Calculated properties

Task: estimate the an optimally tuned hybrid (PBE-based, with a spin-orbit correction) result for RbSbSe2 (P-1).
Answer: offset of the lowest direct gap above the band gap, calculated with the optimally tuned hybrid 0.10 eV

Q: What does an optimally tuned hybrid (PBE-based, with a spin-orbit correction) give for monoclinic Bi2(SeO3)2(SeO4) (No. 15)?
A: The offset of the lowest direct gap above the band gap, calculated with the optimally tuned hybrid is 0.11 eV.

Task: estimate the an optimally tuned hybrid (PBE-based, with a spin-orbit correction) result for CdIn2Br4 (Pbam).
Answer: offset of the lowest direct gap above the band gap, calculated with the optimally tuned hybrid 0.01 eV

Q: What does an optimally tuned hybrid (PBE-based, with a spin-orbit correction) give for monoclinic Ag2HgGeS4 (No. 7)?
A: The offset of the lowest direct gap above the band gap, calculated with the optimally tuned hybrid is 0.00 eV.